Formula, System, Theory, Remark, Peak absorption cross section at the oxygen K edge (1st peak out of 3) [Mb], Peak absorption cross section at the oxygen K edge (2nd peak out of 3) [Mb], O K-edge absorption cross section at the 3rd of 3 peaks [Mb]
amorphous InGaZnO4 (cooled at 270 K/ps), "O atom (neighbours In at 2.05 Å (which has 5 O), In at 2.08 Å (5 O), Zn at 2.14 Å (5 O)), defect-free, quenched sample 4, 1 eV broadening, energy scale calibrated to ZnO's measured peak", r2SCAN with half a core hole, not checked against measurements; a learned potential made the glass, 1.06, 0.75, 0.75